DFT results

compound  space group  system  theory  remark  Huang–Rhys factor in charge state 0, starting from the geometry of charge state -1
zinc-blende GaAs  F-43m  O on As's site, net spin 1 μB at charge 0 and 0 μB at charge -1  HSE06 hybrid DFT  one charge is never the lowest (negative U); one vibration describes it poorly; from an extrapolated curve; such values missed their lab check  64